Computed values

Task: estimate the B3LYP-D4/C-PCM result for the second transition state in the aqueous cleavage of the Sc-O bond of Sc(OH)F(H2O)-OSc(OH)2(H2O) (a cluster model of Sc2O3) by HF2⁻ (3 further explicit waters, etchant at 1 mol/L, a path on which the metal first binds the new group; at this point: Sc-F forms).
Answer: Sc-O distance (bond to the leaving group) 2.132 Å, magnitude of the imaginary frequency 92 cm-1, Sc-F distance (forming bond) 3.036 Å and angle between the forming bond and the bond to the leaving group 77 degrees

Task: estimate the B3LYP-D4/C-PCM result for the transition state in the aqueous cleavage of the Sc-O bond of Sc(OH)F(H2O)-OSc(OH)2(H2O) (a cluster model of Sc2O3) by water (3 further explicit waters, in pure water, hydrolysis; at this point: Sc-O breaks).
Answer: Sc-O distance (bond to the leaving group) 3.140 Å and magnitude of the imaginary frequency 98 cm-1